Formula; Symmetry; Case; Functional; Remark; Result
diffusion of the pair of substitutional Cu and a vacancy on Al sites in bulk CsCl-type IrAl; -; -; RPBE; not checked against measurements; migration energy 2.30 eV
titanium disilicide; Cmcm; vacancy-mediated Zn diffusion, on Si's site, paired with a vacancy of Si, axes a < c < b; r2SCAN meta-GGA; "not checked against measurements; activation energies built on it missed their lab check"; "energy barrier for migration parallel to [100] 0.90 eV; upper-bound migration barrier for diffusion in the (010) plane 0.91 eV; upper bound on the migration barrier for three-dimensional diffusion 2.00 eV; highest transition-state energy among the impurity hops, referenced to the ground-state impurity–vacancy complex 0.74 eV"